{"compound": "polar Pca2₁ Hf₀.₇₅Zr₀.₂₅O₂ containing Ca on 6.25% of cation sites together with compensating O-site vacancies on 3.12% of O sites", "system": "fully relaxed, one Hf₂₃Zr₇Ca₂O₆₂ special quasirandom structure (SQS), single-domain, x_1 along the long axis and x_3 along P, with P referenced to fluorite", "method": "DFT-r2SCAN", "remark": "not checked against measurements", "piezoelectric constant e33 [C/m²]": -1.05, "piezoelectric constant e31 [C/m²]": -1.25, "piezoelectric constant e32 [C/m²]": -1.45, "piezoelectric constant e15 [C/m²]": -0.21, "piezoelectric constant e24 [C/m²]": 0.55}
{"compound": "wurtzite GaN with Ca on 16.7% of the cation sites and Zr on 16.7% of the cation sites", "system": "(0001) film at +2% biaxial strain, one quasi-random Ga32Ca8Zr8N48 cell, single domain", "method": "r2SCAN+rVV10", "remark": "not checked against measurements", "piezoelectric constant e33 [C/m²]": 1.96, "piezoelectric constant e31 [C/m²]": -0.39, "piezoelectric constant e15 [C/m²]": -0.18, "piezoelectric constant e31,f of a clamped film [C/m²]": -1.46}
{"compound": "gallium-doped wurtzite Zn₀.₆₇Mg₀.₃₃O (4.17% of the cation sites) with 2.08% compensating cation vacancies", "system": "fully relaxed, single Zn₂₉Mg₁₆Ga₂O₄₈ SQS, single domain", "method": "DFT (LDA)", "remark": "not checked against measurements", "piezoelectric constant e33 [C/m²]": 1.51, "piezoelectric constant e31 [C/m²]": -0.66, "piezoelectric constant e15 [C/m²]": -0.48, "piezoelectric constant e31,f of a clamped film [C/m²]": -1.52}
{"compound": "wurtzite ZnS alloyed with Mg at 4.17% of the cation sites", "system": "fully relaxed, single Zn₄₆Mg₂S₄₈ SQS, single domain", "method": "DFT-r2SCAN", "remark": "not checked against measurements", "piezoelectric constant e33 [C/m²]": 0.18, "piezoelectric constant e31 [C/m²]": -0.15, "piezoelectric constant e15 [C/m²]": -0.11, "piezoelectric constant e31,f of a clamped film [C/m²]": -0.21}
{"compound": "C-substituted o-Hf₀.₅Zr₀.₅O₂ (Pca2₁, polar) with C on 1.56% of anion sites and compensating vacancies on 1.56% of O sites", "system": "fully relaxed, one Hf₁₆Zr₁₆CO₆₂ special quasirandom structure (SQS), single-domain, x_1 along the long axis and x_3 along P, with P referenced to fluorite", "method": "DFT (LDA)", "remark": "not checked against measurements", "piezoelectric constant e33 [C/m²]": -1.21, "piezoelectric constant e31 [C/m²]": -0.88, "piezoelectric constant e32 [C/m²]": -1.24, "piezoelectric constant e15 [C/m²]": -0.07, "piezoelectric constant e24 [C/m²]": 0.92}
{"compound": "HfO₂:(Ba,Ta) in the polar Pca2₁ phase, on 6.25% and 12.5% of cation sites respectively", "system": "fully relaxed, one Hf₂₆Ta₄Ba₂O₆₄ special quasirandom structure (SQS), single-domain, x_1 along the long axis and x_3 along P, with P referenced to fluorite", "method": "r2SCAN+rVV10", "remark": "not checked against measurements", "piezoelectric constant e33 [C/m²]": -1.41, "piezoelectric constant e31 [C/m²]": -2.15, "piezoelectric constant e32 [C/m²]": -1.99, "piezoelectric constant e15 [C/m²]": -0.35, "piezoelectric constant e24 [C/m²]": 0.52}
{"compound": "polar Pca2₁ HfO₂ containing Pr on 18.8% of cation sites together with compensating O-site vacancies on 4.69% of O sites", "system": "fully relaxed, one Hf₂₆Pr₆O₆₁ special quasirandom structure (SQS), single-domain, x_1 along the long axis and x_3 along P, with P referenced to fluorite", "method": "DFT-HSE06", "remark": "not checked against measurements; the polar phase is strongly distorted", "piezoelectric constant e33 [C/m²]": -0.77, "piezoelectric constant e31 [C/m²]": -1.22, "piezoelectric constant e32 [C/m²]": -0.63, "piezoelectric constant e15 [C/m²]": 0.02, "piezoelectric constant e24 [C/m²]": 0.32}
{"compound": "Hf₀.₅Zr₀.₅O₂ (polar orthorhombic, Pca2_1) co-doped with Gd on 12.5% and Si on 6.25% of cation sites, with charge-compensating vacancies on 3.12% of the O sublattice", "system": "fully relaxed, one Hf₁₃Zr₁₃Gd₄Si₂O₆₂ special quasirandom structure (SQS), single-domain, x_1 along the long axis and x_3 along P, with P referenced to fluorite", "method": "DFT-PBEsol", "remark": "not checked against measurements; a more distorted form of the stress-free polar phase is lower", "piezoelectric constant e33 [C/m²]": -1.11, "piezoelectric constant e31 [C/m²]": -0.92, "piezoelectric constant e32 [C/m²]": -1.01, "piezoelectric constant e15 [C/m²]": 0.01, "piezoelectric constant e24 [C/m²]": 0.63}
{"compound": "polar Pca2₁ ZrO₂ with cation-site Al and anion-site H fractions of 3.12% and 1.56% respectively", "system": "fully relaxed, one Zr₃₁AlO₆₃H special quasirandom structure (SQS), single-domain, x_1 along the long axis and x_3 along P, with P referenced to fluorite", "method": "DFT-PBEsol", "remark": "not checked against measurements", "piezoelectric constant e33 [C/m²]": -1.73, "piezoelectric constant e31 [C/m²]": -1.65, "piezoelectric constant e32 [C/m²]": -1.84, "piezoelectric constant e15 [C/m²]": -0.28, "piezoelectric constant e24 [C/m²]": 0.79}
{"compound": "polar Pca2₁ Hf₀.₅Zr₀.₅O₂ with cation-site La and anion-site Cl fractions of 6.25% and 3.12% respectively", "system": "fully relaxed, one Hf₁₅Zr₁₅La₂O₆₂Cl₂ special quasirandom structure (SQS), single-domain, x_1 along the long axis and x_3 along P, with P referenced to fluorite", "method": "DFT-PBEsol", "remark": "not checked against measurements", "piezoelectric constant e33 [C/m²]": -1.43, "piezoelectric constant e31 [C/m²]": -1.54, "piezoelectric constant e32 [C/m²]": -1.68, "piezoelectric constant e15 [C/m²]": -0.22, "piezoelectric constant e24 [C/m²]": 0.65}
{"compound": "HfO₂ (polar orthorhombic, Pca2_1) co-doped with Al on 3.12% and Y on 3.12% of cation sites, with charge-compensating vacancies on 1.56% of the O sublattice", "system": "fully relaxed, one Hf₃₀AlYO₆₃ special quasirandom structure (SQS), single-domain, x_1 along the long axis and x_3 along P, with P referenced to fluorite", "method": "r2SCAN+rVV10", "remark": "not checked against measurements", "piezoelectric constant e33 [C/m²]": -1.42, "piezoelectric constant e31 [C/m²]": -1.69, "piezoelectric constant e32 [C/m²]": -1.40, "piezoelectric constant e15 [C/m²]": -0.23, "piezoelectric constant e24 [C/m²]": 0.66}
{"compound": "ZrO₂:(Sr,Ta) in the polar Pca2₁ phase, on 6.25% and 12.5% of cation sites respectively", "system": "fully relaxed, one Zr₂₆Ta₄Sr₂O₆₄ special quasirandom structure (SQS), single-domain, x_1 along the long axis and x_3 along P, with P referenced to fluorite", "method": "r2SCAN+rVV10", "remark": "not checked against measurements", "piezoelectric constant e33 [C/m²]": -1.40, "piezoelectric constant e31 [C/m²]": -2.14, "piezoelectric constant e32 [C/m²]": -2.16, "piezoelectric constant e15 [C/m²]": -0.17, "piezoelectric constant e24 [C/m²]": 0.96}
{"compound": "polar Pca2₁ HfO₂ containing Ba on 6.25% of cation sites together with compensating O-site vacancies on 3.12% of O sites", "system": "(111) film, 0% biaxial strain, Hf₃₀Ba₂O₆₂ SQS cell, single domain, axis 1 = long axis, axis 3 ∥ P (fluorite reference)", "method": "DFT-PBEsol", "remark": "not checked against measurements", "piezoelectric constant e33 [C/m²]": -1.45, "piezoelectric constant e31 [C/m²]": -1.56, "piezoelectric constant e32 [C/m²]": -1.77, "piezoelectric constant e15 [C/m²]": -0.33, "piezoelectric constant e24 [C/m²]": 0.46}
{"compound": "polar orthorhombic (Pca21) Hf0.5Zr0.5O2 with N on 3.12% of the anion sites and F on 3.12% of the anion sites", "system": "stress-free, one quasi-random Hf16Zr16O60N2F2 cell, single domain, axis 1 the long one and 3 along the polarization as counted from fluorite", "method": "DFT (LDA)", "remark": "not checked against measurements", "piezoelectric constant e33 [C/m²]": -1.28, "piezoelectric constant e31 [C/m²]": -1.13, "piezoelectric constant e32 [C/m²]": -1.38, "piezoelectric constant e15 [C/m²]": -0.17, "piezoelectric constant e24 [C/m²]": 0.68}
{"compound": "ZrO₂:(Ca,Mo) in the polar Pca2₁ phase, on 6.25% and 6.25% of cation sites respectively", "system": "fully relaxed, one Zr₂₈Ca₂Mo₂O₆₄ special quasirandom structure (SQS), single-domain, x_1 along the long axis and x_3 along P, with P referenced to fluorite", "method": "DFT-r2SCAN", "remark": "not checked against measurements", "piezoelectric constant e33 [C/m²]": -2.30, "piezoelectric constant e31 [C/m²]": -3.48, "piezoelectric constant e32 [C/m²]": -2.71, "piezoelectric constant e15 [C/m²]": -0.42, "piezoelectric constant e24 [C/m²]": 0.78}
{"compound": "polar orthorhombic (Pca21) Hf0.5Zr0.5O2 with Al on 6.25% of the cation sites and F on 3.12% of the anion sites", "system": "stress-free, one quasi-random Hf15Zr15Al2O62F2 cell, single domain, axis 1 the long one and 3 along the polarization as counted from fluorite", "method": "r2SCAN+rVV10", "remark": "not checked against measurements", "piezoelectric constant e33 [C/m²]": -1.52, "piezoelectric constant e31 [C/m²]": -2.11, "piezoelectric constant e32 [C/m²]": -1.73, "piezoelectric constant e15 [C/m²]": -0.39, "piezoelectric constant e24 [C/m²]": 0.60}
{"compound": "Ti-doped polar orthorhombic Hf₀.₇₅Zr₀.₂₅O₂ (Pca2₁) with Ti on 6.25% of cation sites", "system": "fully relaxed, one Hf₂₃Zr₇Ti₂O₆₄ special quasirandom structure (SQS), single-domain, x_1 along the long axis and x_3 along P, with P referenced to fluorite", "method": "DFT-r2SCAN", "remark": "not checked against measurements", "piezoelectric constant e33 [C/m²]": -1.71, "piezoelectric constant e31 [C/m²]": -2.91, "piezoelectric constant e32 [C/m²]": -2.04, "piezoelectric constant e15 [C/m²]": -0.53, "piezoelectric constant e24 [C/m²]": 0.60}
{"compound": "Hf₀.₅Zr₀.₅O₂:(Y,P) in the polar Pca2₁ phase, on 6.25% and 6.25% of cation sites respectively", "system": "fully relaxed, one Hf₁₄Zr₁₄Y₂P₂O₆₄ special quasirandom structure (SQS), single-domain, x_1 along the long axis and x_3 along P, with P referenced to fluorite", "method": "DFT-HSE06", "remark": "not checked against measurements; functionals disagree widely", "piezoelectric constant e33 [C/m²]": -1.08}
{"compound": "Be and Zr co-doped wurtzite GaN (4.17% and 4.17% of cation sites, respectively)", "system": "fully relaxed, single Ga₄₄Be₂Zr₂N₄₈ SQS, single domain", "method": "DFT-PBEsol", "remark": "not checked against measurements", "piezoelectric constant e33 [C/m²]": 0.83, "piezoelectric constant e31 [C/m²]": -0.42, "piezoelectric constant e15 [C/m²]": -0.28, "piezoelectric constant e31,f of a clamped film [C/m²]": -0.65}
{"compound": "Na and B co-doped wurtzite ZnO (8.33% and 8.33% of cation sites, respectively)", "system": "fully relaxed, single Zn₄₀Na₄B₄O₄₈ SQS, single domain", "method": "DFT (LDA)", "remark": "not checked against measurements", "piezoelectric constant e33 [C/m²]": 1.52, "piezoelectric constant e31 [C/m²]": -0.46, "piezoelectric constant e15 [C/m²]": -0.47, "piezoelectric constant e31,f of a clamped film [C/m²]": -1.24}